Calculated properties

| formula | symmetry | system | functional | remark | result |
|---|---|---|---|---|---|
| amorphous InGaZnO4 generated with a cooling rate of 3 K/ps | - | O atom (bonded to 2 In and 1 Ga; 2.92 Å from the defect) at an O vacancy holding one H (charge -1; as H on metal; the missing O was bonded to 2 In and 1 Ga; nearest metals Ga at 1.5 Å, In at 1.8 Å, In at 2.3 Å, Zn at 3.1 Å and Zn at 3.2 Å) | LAK on r2SCAN geometries | such values missed their lab check; a learned potential made the glass; it may ionize in a larger cell; metals trap two of the electrons, and in HSE06 such forms are almost never as stable as charge +1 | ¹⁷O quadrupolar coupling constant C_Q 3.62 MHz |
| α-cristobalite SiO2(101) slab with 4.9 single Si–OH groups per square nanometer of surface | - | reaction O-SiH2(NEt2)* + H → O-SiH2(NEtCHMe)* + H2 (hydrogen abstraction by a radical; following O-H* + SiH2(NEt2)2 → O-SiH2(NEt2)* + HNEt2; the grafted Si is bonded to one O of the surface), simulation cell of area 1.63 nm² | r2SCAN+rVV10 | - | ΔZPE (adsorbed reactants → transition state) -0.08 eV; zero-point correction to ETS − E(separated reactants) -0.06 eV; zero-point energy correction to the reaction energy (separated reactants to separated products) -0.11 eV |
| 3C-CSi | F-43m | interstitial sodium atom, +1 charge state, 1 × 10²⁰ defects per cm³, at 300 K within the relaxation time approximation, excluding scattering by free carriers | PBEsol (partly with r2SCAN force constants) + T-matrix and Boltzmann transport | the same calculation in r2SCAN missed its lab check on dopants that give free carriers; the defect's scattering is probably a little low; may not be converged in the phonon mesh | 50% accumulation frequency of the lattice thermal conductivity 3.3 THz; Λph at 50% cumulative κph 980 nm |
| SiZr2 | I4/mcm | 0.2 at% Zr above stoichiometry | PBEsol + transition-state theory with r2SCAN vibrations | the same calculation in r2SCAN missed its lab check on diffusion in compounds; a lower path may exist | Ea(Si, ∥ c, 300 °C) for net transport, non-tracer 2.03 eV; lg D of Si parallel to c at 100 °C, mass-transport diffusivity rather than tracer diffusivity, D in cm² s⁻¹ -31.1; lg D of Si parallel to c at 300 °C, mass-transport diffusivity rather than tracer diffusivity, D in cm² s⁻¹ -21.4; lg D of Si parallel to c at 400 °C, mass-transport diffusivity rather than tracer diffusivity, D in cm² s⁻¹ -18.8 |
| LiPd | P-6m2 | (10-11)-oriented single crystal, current in the (10-11) plane at 90° to [-12-10], completely diffuse boundary scattering at the surfaces | r2SCAN + a Boltzmann size-effect model | not checked against measurements; its bulk resistivity comes from a calculation that missed its lab check | 295 K resistivity of a 5 nm-thick film 27.6 μΩ cm; 295 K resistivity of a 10 nm-thick film 18.8 μΩ cm; 295 K resistivity of a 20 nm-thick film 13.7 μΩ cm |
| CdNNi3 | Pm-3m | r2SCAN-relaxed structure | LAK | - | ρ₀λ product (constant mean free path approximation) 13.3 ×10⁻¹⁶ Ω m² |
| Ru | P63/mmc | in tension along [10-10], other stresses relaxed | DFT-r2SCAN | - | lateral strain ε_lat parallel to [-12-10] at 15% axial extension -2.1 %; lateral strain ε_lat parallel to [-12-10] at 17.5% axial extension -2.2 %; lateral strain ε_lat parallel to [-12-10] at 20% axial extension -2.1 % |
| amorphous oxide with a metal composition of In:Ga:Zn = 3:1:2 | - | Zn atom (bonded to 4 O at 1.90 to 2.00 Å), quenched, defect-free, sample ID 7 | DFT-r2SCAN | such values missed their lab check; a learned potential made the glass | C_Q(⁶⁷Zn) 16.3 MHz; electric-field-gradient (EFG) asymmetry η 0.12 |
| an isolated pair of neutral Li and Ta atoms | - | lowest electronic state found, head-on collision, by centre-of-mass energy | scalar-relativistic LDA | not checked against measurements | minimum internuclear distance at a collision energy of 300 eV 0.529 Å; minimum internuclear distance at a collision energy of 1000 eV 0.3467 Å; minimum internuclear distance at a collision energy of 3000 eV 0.2182 Å |
| NH2/NH-terminated amorphous Si3N4 (4.3 NH2/nm², 4.3 NH/nm²) | - | reaction N-H* + HfCl4 → N-HfCl3* + HCl at a full inhibitor layer of hexafluoroacetylacetone (enol) (bound by Hhfac + NH2* → C5HO2F6* + NH3; 1.7 per nm²), surface cell area 1.16 nm², p = 10 Pa | transition-state theory on HSE06-D3(BJ)//r2SCAN+rVV10 | not checked against measurements; its edge-sharing tetrahedra may be unusually reactive; one patch of a glass that a learned potential made; the slab has a lower form; with estimated vibrations | Ea(from adsorbed state, 250 °C) in the Arrhenius rate law 1.75 eV; log10(k/s⁻¹) from the adsorbed state at 250 °C -3.7; log10 kr (reverse reaction, kr in s⁻¹) at 250 °C 9.5; log10 of the probability of reaction per gas-surface collision at 250 °C -14.4 |
| Au_5/ZnO(10-10) (wurtzite, bare surface) | - | lowest in energy among the flat-lying isomers | r2SCAN+rVV10 | - | closest Au···Au contact within the cluster 2.62 Å; shortest distance to a surface O atom 2.17 Å; total Bader charge of the cluster -0.02 e; sum of the Hirshfeld spin moments of the cluster atoms 0.6 Bohr magnetons; cluster–support adhesion energy, E_adh (gas-phase cluster fixed in the adsorbed geometry as reference, positive for binding) 4.66 eV |
| BN | F-43m | vacancy of B next to interstitial H, charge -2 | DFT-r2SCAN | - | Bader charge of one N atom 1.4 Å from the defect center -2.05 e; average partial charge from Bader analysis of 3 nitrogen atoms 1.8 Å away from the defect center -2.20 e; average partial charge from Bader analysis of 3 boron atoms 2.3 Å away from the defect center 2.20 e; average partial charge from Bader analysis of 5 boron atoms 2.5 Å away from the defect center 2.20 e; average partial charge from Bader analysis of 3 boron atoms 2.7 Å away from the defect center 2.20 e |
| Al2O3 | - | lattice Al atom given an initial recoil energy, corundum, PKA CN = 6 (O), N = 190 atoms, T = 0 K, impulse ~3° off [10-10] and 37° off a PKA→ligand vector, impact parameter b = 0.6 Å for the Al atom 2.7 Å ahead, one MD run with E_PKA = 88.7 eV | r2SCAN molecular dynamics | - | displacement of the primary knock-on atom from its lattice site at 3.13 fs 0.78 Å; displacement of the primary knock-on atom from its lattice site at 4.98 fs 1.20 Å; displacement of the primary knock-on atom from its lattice site at 7.53 fs 1.70 Å; displacement of the primary knock-on atom from its lattice site at 10.54 fs 2.14 Å; displacement of the primary knock-on atom from its lattice site at 16.41 fs 2.56 Å; displacement of the primary knock-on atom from its lattice site at 24.19 fs 2.67 Å |
| bare monoclinic HfO2(-111) | - | S atom (in C2H5S; bonded to C, and to Hf of the surface; accepting an H bond from O) of reacted EtSH (split into C2H5S (on Hf) and H (on O)), coverage 0.76 per nm² | r2SCAN on r2SCAN+rVV10 geometries | other products may be lower | atoms-in-molecules (AIM) charge on S in the ground state -0.64 e; S Bader charge (core-hole state, incl. hole charge) -0.36 e; ΔN_Bader of the adsorbate (core-hole state minus ground state, overestimates charge transfer) 0.30 |
| isolated neutral Rb–Ba atom pair | - | lowest-energy state found, with respect to the isolated atoms | scalar-relativistic LDA | not checked against measurements | interatomic potential energy U(r) at r = 3.75 Å -0.141 eV; interatomic potential energy U(r) at r = 4 Å -0.274 eV |
| Ga2S3 monolayer (α-In2Se3 prototype) | - | at +1% biaxial strain, uniform polarization reversal at fixed lattice, starting with the fourfold metal below and sixfold above, s is the path length over all atoms | r2SCAN+rVV10 | not checked against measurements | energy relative to the start at s = 0.31 Å 6.8 meV per 5-atom cell; energy relative to the start at s = 0.6 Å 22.8 meV per 5-atom cell; energy relative to the start at s = 0.91 Å 42.9 meV per 5-atom cell; energy relative to the start at s = 1.2 Å 58.3 meV per 5-atom cell; energy relative to the start at s = 1.52 Å 68.6 meV per 5-atom cell; energy relative to the start at s = 1.81 Å 73.0 meV per 5-atom cell |
| the gas-phase dissociative ionization e⁻ + NbFCl → NbCl + F⁺ + 2 e⁻ | - | - | B2GP-PLYP-D3(BJ)//ωB97X-D3(BJ) | not checked against measurements | thermochemical onset at 0 K 23.89 eV |
| decomposition of adsorbed SiCl2N(CH3)2 to adsorbed N(CH3)2 and adsorbed SiCl2 on Co/Si-terminated CoSi(100) | - | - | r2SCAN+rVV10//rev-vdW-DF2 | not checked against measurements; the slab's lower magnetic state isn't used | energy of reaction with all species adsorbed separately 0.43 eV |
| wurtzite Al0.67Sc0.33N containing 12.5 at.% yttrium relative to total cations | - | relaxed lattice parameters and positions (zero stress), one Al26Sc16Y6N48 SQS, no configurational averaging | DFT (LDA) | - | c-axis longitudinal acoustic velocity with piezoelectric stiffening 7.88 km/s |
| isolated neutral Mg–Ir atom pair | - | lowest state identified, spin-unrestricted SCF | scalar-relativistic CCSD(T) | unlike r2SCAN's | net unpaired electron count at an internuclear distance of 2 Å 3 |
| InP | - | hafnium replacing indium | DFT-HSE06 | this method missed its lab check | highest stable charge q 1 e; lowest stable charge state q 0.00 e |
| the gas-phase ion-pair formation e⁻ + LaCl2Br → LaClBr⁺ + Cl⁻ + e⁻ | - | - | r2SCAN-D4//ωB97X-D3(BJ) | not checked against measurements | thermochemical onset at 0 K 7.64 eV |
| rhombohedral perovskite AlLaO3 | - | magnesium replacing aluminum, in the q = -1 charge state | DFT-r2SCAN | such values missed their lab check, which had only other elements | initial-state La 3d BE shift vs. the perfect crystal (avg. of 2 atoms, 3.2 Å from defect center) -0.11 eV; initial-state La 3d BE shift vs. the perfect crystal (avg. of 6 atoms, 3.3 Å from defect center) -0.16 eV; initial-state Al 2p BE shift vs. the perfect crystal (avg. of 2 atoms, 3.8 Å from defect center) -0.25 eV |
| atomic hydrogen adsorbed on molybdenum (110) with hydrogen preadsorbed at 10.7 atoms/nm² | - | A = 1.12 nm² | rev-vdW-DF2 | - | minimum bond length from adsorbed-species hydrogen to surface molybdenum 1.90 Å |
| uncovered (111) face of copper | - | F atom (bonded to Al, and to Cu of the surface) of intact adsorbed AlMe2F, adsorption density 1.14 nm⁻² | PBEsol ΔSCF on r2SCAN+rVV10 geometries | not checked against measurements | core-level F 1s binding-energy shift (relative to F bonded to Al in gaseous AlMe2F, after adding the adsorbate-free surface's work function) -2.26 eV |
| (2×1)-reconstructed Si(100) carrying one H on every dimer atom | - | etch step (*Si)2(*SiH)SiH + HF(g) → (*Si)(*SiH)SiHF + *SiH (HF breaking the Si-Si back bond), cell area 1.18 nm² | transition-state theory on r2SCAN+rVV10 | this method missed its lab check on barriers | log10(rate/s⁻¹) per free site, from the gas at 1 Torr and 25 °C -19.1; log10(rate/s⁻¹) per free site, from the gas at 1 Torr and 250 °C -9.4; log10(rate/s⁻¹) per free site, from the gas at 1 Torr and 600 °C -4.2; log10 of the unimolecular rate constant in s⁻¹ at 25 °C, adsorbed state to transition state -13.4; log10 of the unimolecular rate constant in s⁻¹ at 250 °C, adsorbed state to transition state -2.4 |
| tungstenite (S2W) | P63/mmc | rhodium replacing tungsten, best-case growth conditions for incorporation, μ_Rh = -1.17 eV and μ_W = -2.15 eV with the elemental standard states as zero | r2SCAN+rVV10 with HSE06 band edges | the defect may not keep this charge in a larger cell; not checked against measurements | formation energy at the VBM for charge state +3 3.56 eV; formation energy at the VBM for charge state +2 3.00 eV |
| gaseous GaCl(NMe3) | - | name: chloro(trimethylamine)gallium | ωB97M-V//ωB97X-D3(BJ) | - | Ga 4s character of the vertically ionized orbital 37 %; N 2p character of the vertically ionized orbital 19 %; Cl 3p character of the vertically ionized orbital 18 %; Ga 4p character of the vertically ionized orbital 13 %; H 1s character of the vertically ionized orbital 5 %; √⟨r²⟩ of the orbital emptied upon vertical ionization 2.1 Å |
| PtI2/PtSi(011), Si-terminated, axes b < a < c | - | - | detailed balance with unit sticking on rev-vdW-DF2 | this method missed its lab check on binding energies | log10 of the desorption rate constant in s⁻¹ at 200 °C -30.6; log10 of the desorption rate constant in s⁻¹ at 300 °C -22.3; log10 of the desorption rate constant in s⁻¹ at 400 °C -16.5 |
| disordered RuO2 layer on Ru(0001), with 3.8 OH per nm² (a model of ruthenium's native oxide) | - | reaction MoF6 → MoF5* + F*, supercell area of 1.57 nm² | r2SCAN+rVV10 | a structure isn't fully relaxed; one patch of a glass that a learned potential made; the saddle may be that of another motion | dTS(Mo–F) of the bond cleaved in the reaction 2.94 Å; lower limit on the imaginary-mode wavenumber at the TS 30 cm-1 |
| Zr vacancy (V_Zr) in amorphous Zr61Ni39 | - | arithmetic mean over sites | DFT-r2SCAN | not checked against measurements; a learned potential made the glass; only 2 sites gave a value; sites were chosen for an easy hop of the host's atom | E_form with bulk Zr as the reference 2.94 eV |
| HfO4Zr | Pc | iron replacing hafnium, polar orthorhombic phase, Hf and Zr in alternate (001) planes, charge +2, spin 2, about C1 symmetry, nucleus: O with 1 Fe at 1.85 Å, 2 Zr at 2.19 to 2.65 Å and 1 Hf at 2.35 Å, 1.85 Å from the atom with the most spin | DFT-HSE06 | a lower, rearranged state exists; the ground state is unsure | principal component of A(¹⁷O) with the smallest absolute value -7.71 MHz; ¹⁷O A-tensor eigenvalue of intermediate magnitude 8.48 MHz; largest-magnitude principal value of the ¹⁷O hyperfine tensor -10.3 MHz; core-polarization contribution to the ¹⁷O isotropic hyperfine coupling constant -0.17 MHz |